Simulation summary

formula; space group; case; method; remark; result
monoclinic O2Zr; -; pair made of Ti on the Zr site and Si on the Zr site (Ti_Zr–Si_Zr); r²SCAN; some electrons of Si_Zr–Ti_Zr(-2) may be the host's own; Eb ((Si_Zr-Ti_Zr)[2-] from Si_Zr[-] + Ti_Zr[-], positive if bound) 0.17 eV
α-quartz O2Si; -; pair made of interstitial Na and Al on the Si site (Na_i–Al_Si); HSE; -; "Eb ((Al_Si-Na_i)[+] from Al_Si[0] + Na_i[+], positive if bound) 0.35 eV; Eb ((Al_Si-Na_i)[0] from Al_Si[-] + Na_i[+], positive if bound) 1.22 eV"
4H-CSi; -; pair made of interstitial O and Ge on the Si site (O_i–Ge_Si); HSE; -; "Eb (EF at the VBM, positive if bound) -0.22 eV; Eb (EF at midgap, positive if bound) -0.11 eV; Eb (EF at the CBM, positive if bound) -0.12 eV; Eb (neutral pair from neutral constituents, positive if bound) -0.11 eV"
baddeleyite-type HfO2; -; pair made of Ti on the Hf site and Sc on the Hf site (Ti_Hf–Sc_Hf); r²SCAN; -; "Eb ((Sc_Hf-Ti_Hf)[-] from Sc_Hf[-] + Ti_Hf[0], positive if bound) 0.10 eV; Eb ((Sc_Hf-Ti_Hf)[2-] from Sc_Hf[-] + Ti_Hf[-], positive if bound) -0.18 eV; Eb ((Sc_Hf-Ti_Hf)[3-] from Sc_Hf[-] + Ti_Hf[2-], positive if bound) -0.33 eV"
HfZrO4; Pc; La on Zr's site next to Sc on Hf's site, an ordered alloy; HSE; -; "Eb (EF at midgap, positive if bound) -0.10 eV; Eb (EF at the CBM, positive if bound) -0.10 eV; Eb (neutral pair from neutral constituents, positive if bound) 1.00 eV"
alpha-Al2O3; R-3c; C on Al's site next to Zr on Al's site; HSE; "C_Al–Zr_Al(-2) has rearranged away from the named sites; the host may rearrange around C_Al–Zr_Al(-2); the host may rearrange around C_Al(-3)"; Eb ((C_Al-Zr_Al)[2-] from C_Al[3-] + Zr_Al[+], positive if bound) 2.66 eV
bromellite (BeO); -; beryllium divacancy (V_Be–V_Be); HSE; v_Be–v_Be can rearrange into a lower defect; Eb (neutral pair from neutral constituents, positive if bound) 0.77 eV
wurtzite AlN; -; pair made of interstitial H and Y on the Al site (H_i–Y_Al); HSE; -; "Eb (EF at the VBM, positive if bound) 0.68 eV; Eb (EF at midgap, positive if bound) 0.79 eV; Eb (EF at the CBM, positive if bound) 0.46 eV; Eb (neutral pair from neutral constituents, positive if bound) 0.18 eV"
GaInO4Zn; P2/m, No. 10; pair made of a missing Zn atom and Al on the Ga site (V_Zn–Al_Ga), an ordered alloy; r²SCAN; "the host may rearrange around Al_Ga–v_Zn(+1); a lower state of Al_Ga–v_Zn(+1) may be missing; Al_Ga–v_Zn can rearrange into a lower defect; the host may rearrange around v_Zn(+1); a lower state of v_Zn(+1) may be missing"; Eb ((Al_Ga-V_Zn)[+] from Al_Ga[0] + V_Zn[+], positive if bound) 0.04 eV
hexagonal La2O3; P-3m1, No. 164; pair made of Sr on the La site and N on the O site (Sr_La–N_O); HSE; the host may rearrange around N_O–Sr_La(0); Eb (neutral pair from neutral constituents, positive if bound) 1.46 eV
diamond cubic Si; Fd-3m; Ge on Si's site next to a vacancy of Si; HSE; -; "Eb (EF at the VBM, positive if bound) 0.25 eV; Eb (EF at midgap, positive if bound) 0.22 eV; Eb (neutral pair from neutral constituents, positive if bound) 0.22 eV"
beta-Ga2O3; C2/m, No. 12; pair made of In on the Ga site and Hf on the Ga site (In_Ga–Hf_Ga); HSE; -; Eb ((Hf_Ga-In_Ga)[+] from Hf_Ga[+] + In_Ga[0], positive if bound) 0.00 eV